compound; space group; case; functional; remark; result
orthorhombic Gd3InO6; #36; neutral gadolinium interstitial, 40-atom cell, chemical potentials of the pure elements; SCAN+rVV10; doubtful: it includes the strain energy of another functional's geometry; defect formation enthalpy ΔHf 2.51 eV
YScAsSe; R3m; neutral Y vacancy, 52-atom cell, from the pure elements; HSE; doubtful: it includes the strain energy of another functional's geometry; defect formation enthalpy ΔHf 2.46 eV
monoclinic Sc2In2AlGa2N7; #8; -; TPSS; -; calculated Eg 1.87 eV
chalcopyrite cadmium germanium diarsenide; -; gold on the germanium site, 1/8 substitution; HSE; -; calculated energy of the lowest unoccupied state relative to the highest occupied state 0.000 eV